{"formula": "bare m-ZrO2(001) with adsorbed HBr", "case": "coverage 0.93 per nm², reacted: split into Br (on Zr) and H (on O), 1 Br-H bond opened", "xc": "r2SCAN+rVV10", "remark": "the surface is metastable, as it has a lower form", "shortest bond from adsorbate Br to surface Zr [Å]": 2.61, "shortest bond from adsorbate H to surface O [Å]": 0.96, "closest H···Br hydrogen-bonding contact, surface O-H as donor [Å]": 2.52}